Simulation summary

Within DFT-r2SCAN, Cd4SeTeS2 (Amm2) (-0.8% (100) biaxial strain) is found to have a maximum first-shell bond length around selenium of 2.674 angstrom and a strain perpendicular to the (100) plane of 0.795 %.
β-SnSe (Cmcm) (-1.5% (001) biaxial strain) was studied in r²SCAN+rVV10, where its maximum first-shell bond length around selenium equals 2.997 angstrom and its strain perpendicular to the (001) plane equals 0.973 %.
Within r²SCAN+D3(BJ), W2Re3S6Se4 (Cm) (at 4 GPa) is found to have a maximum first-shell bond length around selenium of 2.579 angstrom and a volume change of -6.464 %.
PdGeS2Se (C2/m) (+0.75% (010) biaxial strain) was studied in r²SCAN+rVV10, where its maximum first-shell bond length around selenium equals 2.441 angstrom and its strain perpendicular to the (010) plane equals -0.164 %.